Computed values

Task: estimate the PBEsol result for NiZn13 (C2/m).
Answer: min. optical phonon freq. at Γ (imag. as negative) 48.79 cm⁻¹

Q: What does PET-OMat-S (machine-learned potential) give for Nb₂RhCo (P4/mmm)?
A: The min. optical phonon freq. at Γ (imag. as negative) is 108.1 cm⁻¹.

Q: What does PBEsol give for Y₂Pt₂Sn (P4/mbm)?
A: The min. optical phonon freq. at Γ (imag. as negative) is 48.00 cm⁻¹.

Q: What does PET-OMat-S (machine-learned potential) give for Co₂PtNi (I4/mmm)?
A: The min. optical phonon freq. at Γ (imag. as negative) is 149.6 cm⁻¹.